DFT results

Compound; Symmetry; Theory; Result
Al2GaZr2; #43; DFT-r2SCAN; "electrons per atom (filled shells, Al 3p) 2.2; band centre from the Fermi level (filled shells, Al 3p) -2.80 eV"
Hg7P6Br4; #14; DFT-r2SCAN; "electron mass (along c) 0.21 m_e; electron mass (along b) 1.3 m_e; electron mass (normal to the bc plane) 2.5 m_e"